Calculated properties

[hybrid DFT (HSE06)] ZB InP, Ca substitutional on In (Ca_In) (remark: not checked against measurements): highest thermodynamically stable charge state = 0.00 e, lowest stable net charge = -1 e
[HSE06 on r2SCAN+rVV10 geometries] SrZrO3 with the defect pyrochlore structure, stress-free (remark: not checked against measurements; the defect-pyrochlore cell's phonons weren't tested): energy relative to perovskite = 1557.1 meV per formula unit
[r2SCAN+rVV10] SiH4 on the (101) surface of α-cristobalite SiO2 carrying 4.9 Cl atoms per nm², coverage 0.61 per nm², intact: E_def(surface) = 0.00 eV, adsorbate contribution to the deformation energy = 0.00 eV, E_int between the deformed adsorbate and surface = -0.22 eV, dispersion component of the adsorption energy from the nonlocal correlation functional = -0.14 eV, ΔZPE_ads = 0.04 eV, largest harmonic wavenumber of the adsorbed species = 2247 cm-1
[DFT (r2SCAN)] La adatom on LaSi2(112) (ThSi2-type, Si-terminated), ideal cut, lowest-energy termination (remark: this method missed its lab check on pure metals' adatoms; uses lower magnetic states in which it wasn't relaxed; this ideal face wouldn't be stable in equilibrium): migration barrier perpendicular to [-110] = 1.12 eV, ΔEf + ΔEm for diffusive transport perpendicular to [-110], stoichiometric crystal at 300 °C = 4.21 eV
[DFT (r2SCAN)] Σ9 (771)/(-5-57)[1-10] asymmetric tilt grain boundary in diamond-cubic C (remark: not checked against measurements; a lower structure may exist): work of separation per unit area = 6.99 J m-2
[r2SCAN molecular dynamics] clean Pt(111) surface, one impact of a neutral 6.8 eV Xe atom, incident at 30° from the normal, on a line that passes 1.38 Å from Pt at the top and 1.86 Å from Pt at the top, slab at 0 K, depths below the host's highest atom, negative above it (remark: one trajectory, not a mean): distance from the impinging particle to its closest neighbor after 1.3 fs of simulation time = 4.45 Å, distance from the impinging particle to its closest neighbor after 24 fs of simulation time = 3.77 Å, distance from the impinging particle to its closest neighbor after 44.4 fs of simulation time = 3.17 Å, distance from the impinging particle to its closest neighbor after 65 fs of simulation time = 2.60 Å, distance from the impinging particle to its closest neighbor after 87.6 fs of simulation time = 2.16 Å, distance from the impinging particle to its closest neighbor after 93.2 fs of simulation time = 2.14 Å
[harmonic transition-state theory on RPBE//rev-vdW-DF2] bond scission of adsorbed RuH2 that gives RuH* and H* on ruthenium (0001): log₁₀ of the forward rate constant kf (s⁻¹) at 200 °C = 12.0, log₁₀ of the forward rate constant kf (s⁻¹) at 300 °C = 12.2, log₁₀ of the forward rate constant kf (s⁻¹) at 400 °C = 12.3, log10(k_rev/s⁻¹) at 300 °C, per site at unit coverages = 11.1
[PBEsol (partly with r2SCAN force constants) + T-matrix and Boltzmann transport] B3 AlAs, C substitutional on Al (C_Al), charge +1, no free-carrier scattering, 1e20 defects/cm³ (remark: the same calculation in r2SCAN missed its lab check on dopants that give free carriers): lattice thermal conductivity at room temperature with defect scattering from the mass difference only = 66.6 W/mK
[DFT (r2SCAN)] amorphous InZnO_x (In/Zn = 1/3), In atom (bonded to 6 O; 4.00 Å from the defect) at an O vacancy (charge 0; the missing O was bonded to 2 In and 2 Zn; nearest metals Zn at 1.6 Å, Zn at 1.8 Å, In at 1.9 Å, In at 2.8 Å and Zn at 2.9 Å) (remark: such values missed their lab check, which had only other elements; a learned potential made the glass): C_Q(¹¹⁵In) = 244 MHz, quadrupolar asymmetry parameter ηQ = 0.50
[ωB97M-V//ωB97X-D3(BJ)] gas-phase EI fragmentation InF2(OH) + e⁻ → [InF(OH)]⁺ + F + 2e⁻ (remark: not checked against measurements): thermochemical threshold at 0 K = 12.78 eV
[transition-state theory on r2SCAN+rVV10] clean W(110) surface, reaction MoF6 → MoF5* + F* at a full inhibitor layer of bis(dimethylamino)dimethylsilane (bound by SiMe2(NMe2)2 → SiC4H12N* + C2H6N*; 1.3 per nm²), less one molecule per cell,, 1.48 nm² cell, gas at 10 Pa (remark: not checked against measurements; from a constrained structure, not a true saddle; with estimated vibrations): base-10 logarithm of the per-site net rate in s⁻¹ at 250 °C, assuming no competing reactions = 4.2, base-10 logarithm of the per-site net rate in s⁻¹ at 400 °C, assuming no competing reactions = 4.1, base-10 logarithm of the per-site net rate in s⁻¹ at 550 °C, assuming no competing reactions = 4.1
[r2SCAN on HSE06 geometries] anatase (TiO2), Fe substitutional on Ti (Fe_Ti), charge -2, spin 2, about D2d symmetry, nucleus: Ti with 6 O at 1.83 to 2.00 Å, 3.75 Å from the atom with the most spin, mean of 4 alike (remark: not checked against measurements): quadrupole coupling constant eQV_zz/h for titanium-47 = -23.6 MHz
[PBE0-D3(BJ)//ωB97X-D3(BJ)] the gas-phase dissociative electron attachment e⁻ + SnEt → Sn⁻ + C2H5 (remark: not checked against measurements): thermochemical threshold at 0 K = 0.75 eV
[ωB97M-V//ωB97X-D3(BJ)] gas-phase dissociation GaMe(OSiH3)⁺ → GaMe⁺ + SiH3O (remark: not checked against measurements): E_diss at 0 K = 4.25 eV
[RPBE] Si [Fd-3m], ordered substitutional alloy with Sn occupying 1/32 of the Si sites, neutral Si31Sn cell of symmetry I-43m, in tension along [111], other stresses relaxed: true stress at 15% tensile strain = 17.1 GPa, true stress at 17.5% tensile strain = 17.5 GPa, true stress at 20% tensile strain = 17.2 GPa, true stress at 22.5% tensile strain = 5.37 GPa
[r2SCAN+rVV10] nonpolar o-phase (Pbcn) HfO2 (110) film with 4 layers of metal ions and vacuum on both sides, indexed on a 4.9 × 5.7 × 5.2 Å cell, with 3 H2O taken up on each face per 39 Å² cell (remark: not checked against measurements): mean bond length in cation plane 1 from each surface, averaged over both sides = 2.078 Å, mean bond length in cation plane 2 from each surface, averaged over both sides = 2.082 Å